DFT results

| compound | space group | case | method | remark | result |
|---|---|---|---|---|---|
| sodium yttrium sulfide | R-3m, No. 166 | magnesium atom occupying an yttrium lattice site, substituted fraction x = 1/7 | PET-OMat-S (machine-learned potential) | - | substitution energy 3.34 eV |
| CoCu | R-3m | (11-20) surface, 5.0 Å film | EAM (force field) | - | surface energy 1.99 J/m2 |
| GeSiO4 | P21212 | (010) surface, 9.4 Å film | r2SCAN meta-GGA | - | electron affinity 4.14 eV |
| InAgRbCsBr6 | F-43m, No. 216 | - | DFT (PBE) | doubtful: it includes the strain energy of another functional's geometry | energy of mixing from Cs2AgInBr6 and Rb2AgInBr6 in the Fm-3m structure 0.380 meV/atom |
| Ga5InN6 (10-10) surface | P31m, No. 157 | thickness t = 4.9 Å | PET-OMat-S (machine-learned potential) | - | surface energy 1.62 J/m2 |
| AuCo3 | Pm-3m, No. 221 | - | EAM (force field) | - | transverse speed of sound in a polycrystal 2.079 km/s; elastic Debye temperature 299.4 K |
| NbW2MoSe8 | P-6m2 | neutral Nb-on-W antisite, 36-atom cell | rev-vdW-DF2 | - | density of states within about 0.4 eV of the Fermi level 0.351 states/eV per atom |
| anatase hafnia | I41/amd, No. 141 | neutral hafnium vacancy defect, supercell of 30 atoms | r2SCAN meta-GGA | - | mean outward shift of the defect site's first shell of neighbours 0.190 Å; largest shift of a host atom 0.273 Å |
| AlGa3Mg2O8 | R-3m, No. 166 | - | SevenNet-l3i5+D3(BJ) (machine-learned potential) | - | elastic constant C44 67.38 GPa; highest zone-centre vibration of the computed cell 678.9 cm⁻¹; Poisson's ratio (Hill average) 0.307; longitudinal speed of sound in a polycrystal 7.617 km/s; transverse speed of sound in a polycrystal 4.016 km/s; elastic Debye temperature 613.9 K |
| InAl3Sb4 | P-43m, No. 215 | - | DFT (PBEsol) | doubtful | static permittivity 14.9 |
| cobalt ditelluride | Pnnm, No. 58 | nickel atom occupying a cobalt lattice site, substituted fraction x = 1/8 | DFT (PBEsol) | - | substitution energy 0.05 eV |
| Mg3ZnS4 | Pm-3m | Ag substituting for Zn, 1 in 4 | PBEsol+D3(BJ) | - | calculated gap between filled and empty levels 0.000 eV |